DFT results

We ran r2SCAN meta-GGA on a Cl interstitial defect (Cl(i)) in intermetallic OsAl (Pm-3m) (most stable site, Cl next to 2 Al and 4 Os) and found that its Cl LVM energy (lowest of 3 modes, fixed host) is 45 meV, its energy quantum of the second-highest of the three localised chlorine vibrations with the host held fixed is 45 meV and its highest vibrational mode energy ħω of Cl (host atoms fixed) is 47 meV.

When the Cl–vacancy complex in Pd (Fm-3m) (Cl next to 12 Pd) is calculated with r2SCAN meta-GGA (remark: run without spin, though r2SCAN would give the crystal moments), the Cl LVM energy (lowest of 3 modes, fixed host) is 11 meV, the energy quantum of the second-highest of the three localised chlorine vibrations with the host held fixed is 12 meV and the highest vibrational mode energy ħω of Cl (host atoms fixed) is 20 meV.

We ran r2SCAN meta-GGA on Cl trapped at a vacancy of N in ZrN (Fm-3m) (Cl next to 6 Zr and 12 N) and found that its Cl LVM energy (lowest of 3 modes, fixed host) is 42 meV, its energy quantum of the second-highest of the three localised chlorine vibrations with the host held fixed is 42 meV and its highest vibrational mode energy ħω of Cl (host atoms fixed) is 42 meV.